Q: What does r²SCAN+rVV10//rev-vdW-DF2 give for the reaction Sc(CH₃)I₂* + H* → ScI₂* + CH₄* on the Al/Sc-terminated Al₃Sc(111) surface (remark: this method puts whole depositions too far uphill)?
A: The reaction energy for separately adsorbed reactants and products is 0.18 eV.

Task: estimate the RPBE//rev-vdW-DF2 result for the dissociation of adsorbed Al(CH₃CH(CH₂)CH₃)2 into adsorbed Al(CH₃CH(CH₂)CH₃) and CH₃CH(CH₂)CH₃ on Al/Ir-terminated IrAl(110) (remark: this method puts whole depositions too far uphill).
Answer: reaction energy for separately adsorbed reactants and products -0.71 eV